Crystal & Symmetry & Case & Method & Remark & ²⁷Al isotropic hyperfine coupling constant [MHz] & ²⁷Al dipolar hyperfine coupling b (A$_{∥}$ = a$_{iso}$ + 2b) [MHz] \\
\hline
α-aluminum(III) oxide & R$\bar{3}$c & Si$_{Al}$–V$_{O}$, charge -2, spin 1/2, about C1 symmetry, nucleus: Al with 5 O at 1.88 to 2.06 Å, 2.29 Å from the atom with the most spin & PBEsol on HSE06 geometries & the isotropic part lacks core polarization & 29.8 & 3.59 \\